{"formula": "Zr8In", "sg": "I4/mmm, #139", "xc": "r²SCAN", "volume [Å³ per atom]": 23.0}
{"formula": "BeZn4S5", "sg": "I-4m2, #119", "case": "+2.4% biaxial strain parallel to (001)", "xc": "HSE06", "lowest optical phonon at the zone centre (negative if imaginary) [cm⁻¹]": 73.99}
{"formula": "magnesium boron nitride (Mg3BN3)", "sg": "P4/mmm, #123", "case": "-2% biaxial strain parallel to (001)", "xc": "GGA-PBEsol", "energy relative to the unstrained cell [meV/atom]": 8.068, "mean in-plane stress, positive in tension [GPa]": -6.226}
{"formula": "VPt", "sg": "P4/mmm", "xc": "optB86b-vdW", "energy of formation [eV per atom]": -0.57}
{"formula": "AlPd2Ga", "sg": "Cmcm, #63", "xc": "HSEsol", "calculated band gap [eV]": 0.00}
{"formula": "InGa3P3As", "sg": "Amm2, #38", "case": "uniaxial strain ε = -1% along [001]", "xc": "HSE06", "calculated band gap [eV]": 1.76}
{"formula": "Ag2ZnCl4", "sg": "I-42m", "xc": "r²SCAN", "elastic Debye temperature [K]": 78.31}
{"formula": "CsAlC2S2O4", "sg": "P-1, #2", "xc": "r²SCAN", "remark": "doubtful", "mean electron mass [electron masses]": 2.06}